Computed values

| Formula | Space group | Case | Method | Remark | Result |
|---|---|---|---|---|---|
| ordered Ba₂Zn₀.₂₅Hg₀.₇₅As₀.₅P₁.₅ | P1, #1 | - | N12 | doubtful: it includes the strain energy of another functional's geometry | ΔE_mix vs. P1 Ba₄Hg₂AsP₃ and P1 Ba₄Zn₂AsP₃ 3.149 meV/atom |
| ordered In₀.₂₅Ga₀.₂₅Al₀.₅N | C2/m, #12 | point defect Ga(In)⁰, 32 atoms per supercell, pure elements as reference | r2SCAN+rVV10+SOC | - | defect formation energy -0.96 eV |
| LuCoH₃ | Cmcm, #63 | - | r2SCAN+rVV10 | - | near-Fermi-level density of states (DOS, window half-width ≈ 0.4 eV) 0.209 states/eV per atom |
| ilmenite-type ZnGeO3 | R-3 | (10-11) surface, 4.1 Å film | GGA-PBEsol | - | IP 6.61 eV |
| Ba₂Se₃ | P-1, #2 | (010) surface, t_film = 14.7 Å | HSE | - | electron affinity 1.63 eV |
| NiPtAl | Pnma, #62 | - | EAM (force field) | doubtful: it relaxed to a cell whose proportions differ from the given one's by over 8% | volume 13.7 Å³ per atom |
| V₂WFe | Fm-3m, #225 | point defect Mn(V), sublattice concentration 1/16 | r²SCAN | doubtful: the cells may be in different spin or electronic states, so their differences needn't come from the stated change | total magnetic moment per cell 7.392 μB |
| ordered GaTe₀.₂₅S₀.₇₅ | Cm, #8 | point defect P(S) (site 1 of 3), sublattice concentration 1/12 | PET-OMat-S (machine-learned potential) | doubtful: it includes the strain energy of another functional's geometry | energy of substitution 1.24 eV |